Task: estimate the HSE result for TmTlTe2 (R-3m) (remark: 4f levels left out).
Answer: calculated energy band gap 1.0 eV

Task: estimate the r2SCAN+rVV10 result for Ta2N3 (P-4m2).
Answer: cell volume per atom 10 Å³/atom